With r2SCAN, we obtain for the Ia-3 phase of In₂O₃ with selenium incorporated at 2.08% of its oxygen sites (9.5×10²⁰ dopants per cm³) (periodic array of neutral dopants, at the undoped r2SCAN lattice, no spin-orbit coupling) (remark: not checked against measurements) a calculated lowest in-gap impurity band centre, E − E_VBM of 0.35 eV, a calculated lower edge of the lowest in-gap impurity band relative to the VBM of 0.20 eV, a calculated upper edge of the lowest in-gap impurity band above the VBM of 0.50 eV, an occupation of the lowest impurity band in the band gap of 100 %, a localisation on the Se atom of the lowest in-gap impurity band of 25 % and a Se-neighbor fraction of the lowest IB in the gap of 9 %.